With LAK on r2SCAN geometries, we obtain for an In atom (neighbours O at 2.09, 2.10, 2.10, 2.14 and 2.23 Å; nearest metal Zn at 2.93 Å; 3.35 Å from the defect) at interstitial H (charge 0; as H on metal; nearest metals Zn at 1.8 Å, Ga at 3.1 Å, Zn at 3.2 Å, In at 3.2 Å and In at 3.3 Å) in a-InGaZnO₄ at a low density of 5.24 g/cm³ (remark: a learned potential made the glass; the isotropic part lacks core polarization; this form is never the stable one in HSE06) a ¹¹⁵In isotropic hyperfine coupling constant of -18.9 MHz, a ¹¹⁵In A-tensor principal value (smallest by absolute value) of -18.4 MHz, a ¹¹⁵In hyperfine interaction along the principal axis of second-strongest coupling of -18.9 MHz and a strongest principal hyperfine coupling to the indium-115 nucleus of -19.2 MHz.